At the HSE06 level, interstitial W in Zn4SeS3 (P-43m) (an ordered alloy, with the pure elements as reservoirs) (remark: a lower state may be missing; a hybrid suits this metal reservoir poorly; not checked against measurements) shows a formation energy with Fermi level in mid gap of 5.32 eV, a most stable charge with Fermi level in mid gap of 2 e, a formation energy with Fermi level at valence band top (charge +3) of 1.28 eV, a formation energy with Fermi level at valence band top (charge +2) of 2.28 eV, a formation energy with Fermi level at valence band top (charge +1) of 4.08 eV and a formation energy with Fermi level at valence band top (charge 0) of 6.80 eV.